First-principles data

Calculations on a Mg-on-Ti substitution (MgTi) in orthorhombic PdTiSi (Pnma, orthorhombic) (1 in 8) with SCAN+rVV10 yield a substitutional energy of 1.42 eV.
Calculations on a F-on-O substitution (FO) in monoclinic SrHOBr (C2/m, monoclinic) (1 in 8) with DFT-HSE06 yield a substitutional energy of 2.88 eV.
Calculations on a Cd-on-Cu substitution (CdCu) in anti-ReO3 Cu3N (1 in 24) with DFT-HSE06 (remark: doubtful: it includes the strain energy of another functional's geometry) yield a substitutional energy of 1.29 eV.
With MACE-MPA-0+D3(BJ) (machine-learned potential), we obtain for a Hf-on-In substitution (HfIn) (site 2 of 4) in triclinic ordered In0.8Al0.2As0.6Sb0.4 (P1, triclinic) (1 in 12) a substitutional energy of 0.77 eV.
Calculations on a Cu-on-Pd substitution (CuPd) (site 2 of 4) in tetragonal Au2Pd9Pt (P4/mmm, tetragonal) (1 in 18) with DFT-HSE06 (remark: doubtful: the cells may differ in a second way, such as a distortion that only some of them made, so their differences needn't come from the stated change) yield a substitutional energy of -0.45 eV.
Calculations on V substituting for Al in C11b Cr2Al (I4/mmm) (1 in 9) with r2SCAN+rVV10 (remark: doubtful: it includes the strain energy of another functional's geometry) yield a substitutional energy of 0.21 eV.
With DFT-PBEsol, we obtain for a Si-on-P substitution (SiP) in rhombohedral Sr2PAt (R-3m, rhombohedral) (1 in 7) a substitutional energy of 2.94 eV.
Calculations on a C-on-N substitution (CN) (next to 2 Ge and 2 Si) in orthorhombic ordered Sn0.5GeSi1.5N4 (Imm2, orthorhombic) (1 in 16) with MS2 (remark: doubtful: it includes the strain energy of another functional's geometry) yield a substitutional energy of 3.31 eV.